Calculated properties

r²SCAN+SOC run on IrCoAl2 (P4/mmm), +1% biaxial strain in the (001) plane finished: density of states within about 0.2 eV of the Fermi level = 0.203 states/eV per atom, largest spin moment on one atom = 0.644 μB, largest orbital moment on one atom, in size = 0.020 μB
DFT-LDA run on corundum-type Mg4Ta2O9 (P-3c1, #165), P-3c1 configuration, 67% heteroatomic pairs (remark: doubtful: it includes the strain energy of another functional's geometry) finished: energy relative to the P-3c1 order with 50% unlike pairs = 63.56 meV/atom
SOGGA run on Ir1 Mo4 Rh1 Ta1 W1 (Pmm2, #25) (remark: doubtful: it includes the strain energy of another functional's geometry) finished: formation energy = -0.09 eV per atom
r²SCAN+rVV10 run on As2 Ni5 Sn1 (Immm, #71) finished: density of states within about 0.2 eV of the Fermi level = 0.636 states/eV per atom
r2SCAN meta-GGA run on C2 Fe1 V2 (Cmc21, #36) finished: volume = 9.5 Å³ per atom
GGA-PBEsol run on Fe1 In3 Ir4 (P4/mmm, #123), using the FeIr4Al3 cell parameters finished: bulk modulus = 448 GPa
Stillinger-Weber (force field) run on Cd1 Hg2 S2 Se1 (Cmc21, #36) (remark: without LO-TO splitting) finished: highest zone-center phonon frequency = 354 cm⁻¹
GGA-PBEsol run on Ag1 Ni1 Sn6 (P3, #143) finished: volume = 23.5 Å³ per atom